DFT results

Q: What does r2SCAN+U give for FeZrO₄ [P1̄, #2]?
A: The calculated min. direct gap is 0.22 eV.

Task: estimate the r2SCAN+rVV10 result for Bi4As2S3 [C2/m].
Answer: calculated min. direct gap 0.28 eV

Task: estimate the HSE06 result for Mn₂TiWO₆ [P1, #1].
Answer: calculated min. direct gap 1.83 eV, crystal density 6.50 g cm⁻³ and decomposition energy (negative if stable) 102 meV/atom

Q: What does r2SCAN give for CuZr₂O₅ [Cc, #9]?
A: The calculated min. direct gap is 0.76 eV.

Q: What does r2SCAN+rVV10 give for Nb₂SeS₂ [C222₁, #20]?
A: The calculated min. direct gap is 0.35 eV.

Q: What does HSE06 give for Li2Ba4MgIrO6F6 [I4/mmm]?
A: The calculated min. direct gap is 2.39 eV.

Q: What does HSE06 give for SrHfS₄ [P4₂/mmc, #131]?
A: The calculated min. direct gap is 1.07 eV.

Task: estimate the HSE06 result for CaCuO₂ [C2/m, #12].
Answer: calculated min. direct gap 3.07 eV and crystal density 4.78 g cm⁻³